* Ca4Au5Zn2 (#10): r2SCAN calculated band gap 0.00 eV
* Sc2TiO5 (#62): r2SCAN shifted to the HSE06 gap RI (long-wavelength limit) 2.13, optical permittivity ε_opt 4.52, RI at 589 nm 2.18, birefringence in the long-wavelength limit 0.108, birefringence at 589 nm 0.119, Abbe's number 30